Computed values

r²SCAN+D3(BJ) run on tetragonal ordered AgI0.75Br0.25 (I-42m, tetragonal) finished: heat of formation = -0.46 eV per atom
r²SCAN run on BaB2GeO6 (R-3), +1.5% uniaxial strain along [0001], other dimensions held finished: elastic strain energy = 0.961 meV atom⁻¹, σ (uniaxial, tension positive) = 1.760 GPa
GGA-PBEsol run on SrPbWMoO8 (I-4), on the lattice of BaSrWMoO8 finished: calculated smallest direct gap = 3.477 eV
PET-MAD-S 1.6 (machine-learned potential) run on tetragonal SrCs2F4 (I4/mmm, tetragonal), under 1 GPa finished: frequency of the lowest Γ-point optical mode (negative values denote imaginary frequencies) = 42.40 cm-1